Simulation summary

Compound  Space group  Theory  Remark  Zone-center transverse-optic mode frequency ωTO [cm⁻¹]  experiment
ZnMn2O4  I41/amd  PBE+U  the highest polar mode's  582  -
monoclinic Ga2S3  Cc  BLYP  the highest polar mode's  364  Ga2S3 (γ, F-43m): zone-centre TO phonon 9.45 THz, or 315 cm⁻¹ (298 K, infrared reflectivity)
B1 RbI  -  optB86b-vdW  -  80.1  zone-centre TO phonon 75 cm⁻¹ (infrared reflectivity oscillator fit)
rock-salt TiN  Fm-3m  r²SCAN+D4  -  530  -
GaSb  -  rVV10  -  205  zone-centre TO phonon 6.92 THz (cubic)
scheelite-type BaWO4  I41/a  r²SCAN+D3  the highest polar mode's  814  -
K4Nb6O17  No. 33  DFT-LDA  the highest polar mode's  919  -
anatase (TiO2)  -  HSE06 hybrid DFT  the highest polar mode's  424  -